Calculations on the reaction Ru(PhEt)(chd)* → Ru(PhEt)* + chd* on Ru(0001) precovered with 3.8 NH per nm² (1.59 nm² cell, PhEt: ethylbenzene, chd: 1,3-cyclohexadiene) with harmonic transition-state theory on rev-vdW-DF2 (remark: this method missed its lab check on clean surfaces' barriers; the path may rise further; only an estimate, as no saddle converged; may be too fast, as any rise to the separated fragments isn't counted) yield a log10 of the forward rate constant in s⁻¹ (200 °C) of -6.3, a log10 of the forward rate constant in s⁻¹ (300 °C) of -3.1, a log10 of the forward rate constant in s⁻¹ (400 °C) of -0.9 and a log10 of the reaction probability per collision from the gas (300 °C, if the layer doesn't block it) of -9.6.
Calculations on the reaction Zr* + 4 F* + 4 CH3SH(g) → Zr vacancy + Zr(SCH3)4(g) + 4 HF(g) at a top Zr atom (originally bonded to 6 F; already out on the surface, 6.4 Å from its lattice site) on fluorinated m-ZrO2(-111) with 18.0 F/nm² (reconstructed surface, 1.33 nm² cell) with HSE06-D3(BJ)//r²SCAN+rVV10 (remark: r2SCAN+rVV10 missed its lab check on which materials etch; the surface has many rebuilt forms, and lower ones may exist; the surface is metastable, as it has a lower form) yield an overall reaction energy per atom removed of 5.69 eV.
With harmonic transition-state theory on rev-vdW-DF2, we obtain for the reaction Pt(cod)* → Pt(cyclo[CH2CH2CHCHCH2CHCHCH])* + H* on Pt(111) (cod: 1,5-cyclooctadiene) (remark: this method missed its lab check on barriers) a log10 of the forward rate constant in s⁻¹ (200 °C) of 2.6, a log10 of the forward rate constant in s⁻¹ (300 °C) of 4.4, a log10 of the forward rate constant in s⁻¹ (400 °C) of 5.7 and a log10 of the backward rate constant in s⁻¹ (300 °C, per site at unit coverages) of 6.2.
Calculations on an ordered monolayer of the phosphonic acid C11H26NO3P (R-PO(OH)2 → RPO3H* + ½ H2, R = 11-aminoundecyl) on bare Cu(100) substrate (molecules packed at 4.51 per nm², 2 to a cell) with rev-vdW-DF2 (remark: this kind of calculation missed its lab check) yield a monolayer thickness (from the uncoated surface's top atom to the molecules', not counting H) of 15.0 Å.
Calculations on a pair made of a H interstitial defect and a Si vacancy in alpha-quartz silica (total magnetization (μB): 0 for q = -1, 1 for q = -2) with HSE (remark: a lower electronic state was found; one charge is never the lowest (negative U); one vibration describes it poorly; such barriers missed their lab check, and real ones can be far lower) yield a classical capture barrier from the configuration-coordinate curves (electron capture at charge -1) of 0.16 eV.
With r²SCAN, we obtain for Tm:Hf0.5Zr0.5O2 in the antipolar Pbca phase, 12.5 cation% Tm, with compensating V_O on 3.12% of O sites (stress-free, Hf14Zr14Tm4O62 SQS supercell, one configuration) (remark: not checked against measurements; 4f levels left out) a computed band gap (counting any defect levels) of 4.26 eV.
With RPBE//rev-vdW-DF2, we obtain for the reaction cod* + O* → cyclo[CH2CH2CHCHCH2CHCHCH]* + OH* on Ir(100) (cod: 1,5-cyclooctadiene) an activation barrier from the separately adsorbed reactants of 1.10 eV.
Calculations on the band of the antisymmetric deformation of CH3 bonded to Al (4 modes per cell) at the reacting site after the step O-H* + AlMe3 → O-AlMe2* + CH4 on amorphous InGaZnO4 with 6.9 OH per nm² (1.2 nm² cell) with rev-vdW-DF2 (remark: such values missed their lab check in r2SCAN+rVV10; one small patch, and a learned potential made the glass; the product may have lower forms) yield a harmonic wavenumber (intensity-weighted mean) of 1412 cm-1.
Calculations on S_O near the interface of monolayer MoS2 capped with amorphous Al2O3 (3.6 Å into the amorphous Al2O3 from interface 1, at a site bonded to 3 Al, Fermi level at the VBM of monolayer MoS2, against orthorhombic S8 and O2 molecules) with HISS (remark: one site in one model; includes a wider rearrangement of the stack; not converged with the cell's size; not checked against measurements) yield a formation energy (charge +2) of 2.43 eV.
Calculations on Zn at the Σ3 (112)[1-10] coherent twin boundary in bcc W (occupying W lattice sites, 1.36 solutes per nm²) with r²SCAN + Landauer transport (remark: this method missed its lab check on pure metals' clean boundaries; the functionals differ widely on the added resistance; may not be converged) yield a specific resistance added to the clean boundary's of 0.174 fΩ m², a specific resistance of 1.17 fΩ m², a mean electron reflection probability of 49.5 % and a Landauer conductance per area of 0.4233 ×10¹⁵ S/m².
With HSE, we obtain for Sb on Ga's site in β-Ga2O3 in C2/m (on the Ga site with 6 O neighbours at a mean 2.00 Å, net spin 0 μB at charge +2 and 1 μB at charge +1) (remark: one charge is never the lowest (negative U); the host also self-traps holes; such energies were too low in their lab check) a vertical emission energy if radiative (hole capture at charge +1) of 2.39 eV.
Calculations on interstitial H near the interface of non-crystalline SiO2 on β-Ga2O3(010) (0.0 Å into the β-Ga2O3 from interface 2, bonded to 1 O at charge +1, bonded to 1 Ga at charge -1) with HSE (remark: one site in one model; one charge is only metastable; the H stays a proton, with its electrons on the stack's own atoms; this method missed its lab check) yield a transition level above valence band of amorphous SiO2 (0/-1) of 4.01 eV and a transition level below conduction band of amorphous SiO2 (0/-1) of 3.47 eV.
Calculations on an H atom (neighbours In at 1.85 Å (which has 5 O), In at 2.02 Å (5 O); nearest O at 2.54 and 2.71 Å) at an O vacancy holding one H (charge -1; as H on metal; the missing O was bonded to 4 In; nearest metals In at 1.9 Å, In at 2.2 Å, In at 2.4 Å, In at 2.4 Å and In at 3.4 Å) in amorphous In2O3 with r²SCAN (remark: such values missed their lab check, which had only other elements; a learned potential made the glass; it may ionize in a larger cell; metals trap two of the electrons, and in HSE06 such forms are almost never as stable as charge +1; includes a lasting rearrangement of the glass; the sign means little, as η is near 1) yield a quadrupole coupling C_Q of ²H of 0.035 MHz and a field-gradient asymmetry η of 0.97.
With optB88-vdW//rev-vdW-DF2, we obtain for SiH2I adsorbed on Ni/Si-terminated NiSi(111) precovered with 1.9 acac per nm² (1.54 nm² cell, acac: acetylacetonate) (remark: the same calculation in rev-vdW-DF2 missed its lab check on clean surfaces) a formation energy (against SiH4(g), HI(g) and H2(g)) of -1.63 eV.
With DFT-LDA, we obtain for HfO2:(Sr,Mo) in the polar Pca2₁ phase, on 6.25% and 6.25% of cation sites respectively (stress-free, Hf28Sr2Mo2O64 SQS supercell, one configuration) a mean static permittivity (at fixed strain) of 24.3, a static permittivity along the long axis a (at fixed strain) of 21.3, a static permittivity along b (at fixed strain) of 27.0 and a static permittivity along the polar axis c (at fixed strain) of 24.6.
With HSE, we obtain for interstitial O near the interface of amorphous ZrO2 on amorphous SiO2 (0.6 Å into the amorphous ZrO2 from interface 1, bonded to 2 O at charge +2, bonded to 2 Si + 1 Zr at charge -2) (remark: one site in one model; the defect moves or rebonds away from this site; its depth differs with its charge) a net spin moment (charge state -1) of 1 μB, a length of the O atom's shortest bond, to Si (charge state -1) of 1.672 Å, an intrinsic atomic orbital (IAO) charge of the O atom (charge state -1) of -0.88 e and a largest Hirshfeld spin of one atom, on O (charge state -1) of 0.76 μB.
With r²SCAN, we obtain for an O atom (bonded to 1 In, 1 Ga and 1 Zn; 3.96 Å from the defect) at interstitial H (charge +1; as a hydroxyl; nearest metals Zn at 2.4 Å, Zn at 2.5 Å, Zn at 2.6 Å, Ga at 2.9 Å and Zn at 3.2 Å) in amorphous In-Ga-Zn-O (In:Ga:Zn = 2:1:3) (remark: not checked against measurements; a learned potential made the glass; includes a lasting rearrangement of the glass; without the cell's charged background, about 0.2 eV higher per unit of positive charge; with the core hole its sign may differ) an initial-state O 1s binding-energy shift (relative to its element's mean in the defect-free film) of 0.24 eV and an initial-state O 1s binding-energy shift (relative to the same atom without the defect) of 0.32 eV.
Calculations on an O atom (bonded to 4 Zn; 2.85 Å from the defect) at an O vacancy holding two H (charge 0; as two H on metals; the missing O was bonded to 2 In and 2 Zn; nearest metals Zn at 1.9 Å, In at 2.2 Å, In at 2.5 Å, Zn at 2.7 Å and Zn at 3.6 Å) in amorphous indium zinc oxide with an atomic In:Zn ratio of 1:5 with r²SCAN (remark: such values missed their lab check; a learned potential made the glass) yield a quadrupole coupling C_Q of ¹⁷O of 2.60 MHz and a field-gradient asymmetry η of 0.78.
Calculations on Cl bound to the Al vacancy in trigonal Ni2Al3 in P-3m1, no. 164 (most stable of the nonequivalent Al vacancy sites) with r²SCAN+rVV10 on rescaled r²SCAN geometries (remark: not checked against measurements; the lowest interstitial has a host atom off its site, which may take a high barrier to reach; in the undisturbed crystal it would dissolve less, bind to vacancies much more strongly and perhaps move faster; includes the vacancy's move to another kind of site) yield a log10 of the vacancies per host atom needed to trap half of the Cl (100 °C) of -35.3, a log10 of the vacancies per host atom needed to trap half of the Cl (400 °C) of -19.7 and a log10 of the vacancies per host atom needed to trap half of the Cl (800 °C) of -12.5.
Calculations on H3PO4-mediated Ge–O bond scission in the GeO2 model cluster Ge(OGeH3)2(OH)-OGeH3 in water (associative attack at 1 molar etchant, with 3 more water molecules included explicitly) with ωB97M-V/C-PCM//B3LYP-D4 (remark: this method missed its lab check; the change with temperature is unreliable) yield a log10 of the Eyring rate per bond in s⁻¹ (80 °C, 1 mol/L of etchant) of 4.0 and a log10 of the Eyring rate per bond in s⁻¹ (160 °C, 1 mol/L of etchant) of 3.2.
With HSE, we obtain for a Ga vacancy near the interface of SiO2 on the polar faces of GaN (3.9 Å into the GaN from interface 2, the N face, (000-1), of GaN against SiO2, at a site bonded to 4 N, Fermi level at the VBM of GaN, against α-Ga) (remark: one site in one model; the defect moves or rebonds away from this site; a hybrid's energy for a metal is a doubtful reference; not checked against measurements) a formation energy (charge +1) of 6.94 eV.
With r²SCAN, we obtain for Cl bound to the V vacancy in hexagonal VN (vanadium nitride) in P-6m2, no. 187 (Cl coordinated by 6 N and 3 V) a Bader charge of Cl of -0.22 e and a Bader volume of Cl of 12.9 Å³.
With r²SCAN, we obtain for a pair made of a H interstitial defect and substitutional N on the O site in ferroelectric orthorhombic hafnium oxide (charge +2, at a 3-fold site of O, C1 symmetry, local vibrational mode: the 3rd highest of 4, a bend or wag of H across its bond to N) an isotope shift of the harmonic wavenumber (¹⁵N in place of ¹⁴N at the defect's N) of -5.8 cm-1 and an isotope shift of the harmonic wavenumber (¹⁸O in place of ¹⁶O at an O 1.50 Å from the defect's N) of -1.2 cm-1.
Calculations on Al on Y's site next to Zr on Y's site in cubic Y2O3 in Ia-3 (charge +1, C1 symmetry) with r²SCAN (remark: the structure may be metastable in r2SCAN) yield a mean distance from Al to 3 O neighbours (for the defect's Al) of 1.830 Å and a net spin moment of 0 μB.